Calculated properties

Calculations on a 2D sheet of VMoSeTe₃ (under an in-plane biaxial strain of +2.4%) with GGA-PBEsol yield a mean NN distance of 2.600 Å, a thickness t measured between outermost atomic centres of 3.585 Å, a shortest V–X distance (X in the first shell) of 2.476 Å and a longest V–neighbour distance in the first coordination sphere of 2.712 Å. Calculations on Pb₃Zr₂SnO₉ (P4mm, tetragonal) (in the Pb₃Ti₂SnO₉ lattice) with GGA-PBEsol yield a mean NN distance of 2.085 Å and a mean distance d_avg of the 6 nearest atoms from the Zr site of 2.050 Å. Calculations on LaCeO3 (P3m1) (+2.4% biaxial strain in the (0001) plane, other dimensions held) with GGA-PBEsol yield a mean NN distance of 2.405 Å, a shortest La–X distance (X in the first shell) of 2.385 Å and a longest La–neighbour distance in the first coordination sphere of 2.703 Å. With GGA-PBEsol, we obtain for a 2D sheet of HfZrVSe₆ (under an in-plane biaxial strain of +1%) a mean NN distance of 2.677 Å, a thickness t measured between outermost atomic centres of 10.60 Å, a shortest Se–X distance (X in the first shell) of 2.586 Å and a longest Se–neighbour distance in the first coordination sphere of 2.974 Å. Calculations on HfMoSi (Pnma, orthorhombic) (shear strain of +1.12% between the [100] and [010] directions) with GGA-PBEsol yield a mean NN distance of 2.562 Å, a shortest Si–X distance (X in the first shell) of 2.493 Å and a longest Si–neighbour distance in the first coordination sphere of 2.879 Å. Calculations on TaW₂N₃ (R32, rhombohedral) (+3% biaxial strain in (0001), no Poisson relaxation) with r2SCAN meta-GGA yield a mean NN distance of 2.240 Å, a shortest N–X distance (X in the first shell) of 2.240 Å and a longest N–neighbour distance in the first coordination sphere of 2.249 Å. Calculations on ScInAl₂As₄ (P3m1, trigonal) (+1.5% biaxial strain in (0001), no Poisson relaxation) with DFT-LDA yield a mean NN distance of 2.521 Å, a shortest As–X distance (X in the first shell) of 2.452 Å and a longest As–neighbour distance in the first coordination sphere of 2.648 Å. With GGA-PBEsol, we obtain for HfZrO₄ (Pc, monoclinic) (-1.5% biaxial strain in (001), no Poisson relaxation) a mean NN distance of 2.047 Å, a shortest O–X distance (X in the first shell) of 2.012 Å and a longest O–neighbour distance in the first coordination sphere of 2.221 Å. With GGA-PBEsol, we obtain for CrMoB₈ (C2/m, monoclinic) (in the CrMnB₈ lattice) a mean NN distance of 1.758 Å and a mean distance d_avg of the 12 nearest atoms from the Mo site of 2.186 Å. Calculations on Ba₂ZnBi₂ (Ibam, orthorhombic) (+3% biaxial strain in (010), no Poisson relaxation) with GGA-PBE yield a mean NN distance of 3.144 Å, a shortest Zn–X distance (X in the first shell) of 2.931 Å and a longest Zn–neighbour distance in the first coordination sphere of 2.931 Å. Calculations on NbWS₄ (P-6m2, hexagonal) (+4.5% biaxial strain in (0001), no Poisson relaxation) with PBE+D3(BJ) yield a mean NN distance of 2.472 Å, a shortest W–X distance (X in the first shell) of 2.459 Å and a longest W–neighbour distance in the first coordination sphere of 2.459 Å. With GGA-PBEsol, we obtain for VSiC₂ (P6₃mc, hexagonal) (in the WSiC₂ lattice) a mean NN distance of 1.920 Å and a mean distance d_avg of the 4 nearest atoms from the V site of 2.001 Å. With GGA-PBE, we obtain for Ce2SnSiO8 (I-4m2) (+2% biaxial strain in the (110) plane, other dimensions held) a mean NN distance of 1.909 Å, a shortest Ce–X distance (X in the first shell) of 2.255 Å and a longest Ce–neighbour distance in the first coordination sphere of 2.434 Å. With GGA-PBEsol, we obtain for Co2GeSi (P21) (+3% biaxial strain in the (001) plane, other dimensions held) a mean NN distance of 2.339 Å, a shortest Si–X distance (X in the first shell) of 2.307 Å and a longest Si–neighbour distance in the first coordination sphere of 2.856 Å. With GGA-PBE, we obtain for LaLuAl2O6 (R32) (+3% biaxial strain in the (0001) plane, other dimensions held) a mean NN distance of 2.035 Å, a shortest Al–X distance (X in the first shell) of 1.942 Å and a longest Al–neighbour distance in the first coordination sphere of 1.988 Å. Calculations on Cu₂In₂S₃Se (C2, monoclinic) with GGA-PBEsol yield a mean NN distance of 2.350 Å, a unit-cell edge length a of 12.49 Å, a b-axis lattice constant of 5.555 Å, a c-axis length of 5.553 Å, a cell angle beta (conventional cell) of 116.3 deg and a mean distance d_avg of the 4 nearest atoms from the In site of 2.518 Å. With GGA-PBE, we obtain for TaNb₆C₇ (R-3m, rhombohedral) (uniaxially strained by +3% along [11-20], zero transverse strain) a mean NN distance of 2.238 Å, a shortest Ta–X distance (X in the first shell) of 2.231 Å and a longest Ta–neighbour distance in the first coordination sphere of 2.263 Å. With GGA-PBE, we obtain for InAlPAs (R3m, rhombohedral) (shear strain of +2.25% between the [1-100] and [0001] directions) a mean NN distance of 2.496 Å, a shortest P–X distance (X in the first shell) of 2.470 Å and a longest P–neighbour distance in the first coordination sphere of 2.580 Å. Calculations on Sn₃Si (P-4m2, tetragonal) (uniaxially strained by +1.6% along [110], zero transverse strain) with r2SCAN meta-GGA yield a mean NN distance of 2.702 Å, a shortest Si–X distance (X in the first shell) of 2.665 Å and a longest Si–neighbour distance in the first coordination sphere of 2.665 Å. Calculations on GeSi₃O₈ (Cmmm, orthorhombic) (+3% biaxial strain in (010), no Poisson relaxation) with GGA-PBE yield a mean NN distance of 1.826 Å, a shortest Ge–X distance (X in the first shell) of 1.919 Å and a longest Ge–neighbour distance in the first coordination sphere of 1.930 Å. With GGA-PBE, we obtain for CuFeC₂O₆ (R-3, rhombohedral) (-2.25% biaxial strain in (0001), no Poisson relaxation) a mean NN distance of 1.454 Å, a shortest Fe–X distance (X in the first shell) of 2.059 Å and a longest Fe–neighbour distance in the first coordination sphere of 2.059 Å. With GGA-PBEsol, we obtain for rutile VO2 (P42/mnm) (+2.4% uniaxial strain along [001], other dimensions held) a mean NN distance of 1.925 Å, a shortest O–X distance (X in the first shell) of 1.925 Å and a longest O–neighbour distance in the first coordination sphere of 1.929 Å. Calculations on Al₂AsSb (P3m1, trigonal) (-3% biaxial strain in (0001), no Poisson relaxation) with r2SCAN meta-GGA yield a mean NN distance of 2.488 Å, a shortest Sb–X distance (X in the first shell) of 2.562 Å and a longest Sb–neighbour distance in the first coordination sphere of 2.636 Å. Calculations on Hg6SSe5 (Cm) (on the lattice of Cd6SSe5) with r2SCAN meta-GGA yield a mean NN distance of 2.612 Å and a mean distance d_avg of the 4 nearest atoms from the Hg site of 2.641 Å. With GGA-PBEsol, we obtain for GeSi2O6 (C222) (on the lattice of TiSi2O6) a mean NN distance of 1.655 Å and a mean distance d_avg of the 4 nearest atoms from the Ge site of 1.760 Å. With GGA-PBE, we obtain for TiO₂ (P2₁/c, monoclinic) (in the ZrO₂ lattice) a mean NN distance of 1.831 Å and a mean distance d_avg of the 7 nearest atoms from the Ti site of 2.222 Å. Calculations on InSc3N4 (I4/mmm) (on the lattice of YSc3N4) with GGA-PBEsol yield a mean NN distance of 2.252 Å and a mean distance d_avg of the 6 nearest atoms from the In site of 2.319 Å. Calculations on a 2D sheet of Mo₂S₃Se with DFT-LDA yield a mean NN distance of 2.399 Å, a thickness t measured between outermost atomic centres of 3.263 Å, a unit-cell edge length a of 3.154 Å, a b-axis lattice constant of 5.457 Å and a mean distance d_avg of the 6 nearest atoms from the Mo site of 2.412 Å. With r2SCAN meta-GGA, we obtain for Ag₆InSn (P4/mmm, tetragonal) (-4.5% biaxial strain in (001), no Poisson relaxation) a mean NN distance of 2.821 Å, a shortest Ag–X distance (X in the first shell) of 2.815 Å and a longest Ag–neighbour distance in the first coordination sphere of 2.923 Å. With r2SCAN meta-GGA, we obtain for Ti₄Co₇Ge₃Si₃ (R3m, rhombohedral) (-3% biaxial strain in (0001), no Poisson relaxation) a mean NN distance of 2.330 Å, a shortest Co–X distance (X in the first shell) of 2.228 Å and a longest Co–neighbour distance in the first coordination sphere of 2.664 Å. With GGA-PBEsol, we obtain for Zn₅S₂Se₂Te (R3m, rhombohedral) (+1.6% biaxial strain in (0001), no Poisson relaxation) a mean NN distance of 2.414 Å, a shortest Se–X distance (X in the first shell) of 2.438 Å and a longest Se–neighbour distance in the first coordination sphere of 2.467 Å. Calculations on CuGaO₂ (P6₃/mmc, hexagonal) (in the CuInO₂ lattice) with GGA-PBEsol yield a mean NN distance of 1.959 Å and a mean distance d_avg of the 6 nearest atoms from the Ga site of 2.142 Å.